First-principles data

We ran r2SCAN, harmonic on Ni4Ga3Ge (R3) and found that its lowest zone-center optical phonon frequency from r2SCAN (imaginary modes shown as negative) is 121 cm^-1, its r2SCAN wavenumber of the highest optical mode at Γ excluding the non-analytical term is 285 cm^-1, its lowest r2SCAN phonon frequency at zone-boundary points q = G/2 (negative if imaginary) is 86 cm^-1, its largest imaginary phonon frequency (r2SCAN, given as negative, 0 if none) is 0 cm^-1, its upper limit of the r2SCAN phonon spectrum is 289 cm^-1 and its r²SCAN mean phonon frequency is 178 cm^-1.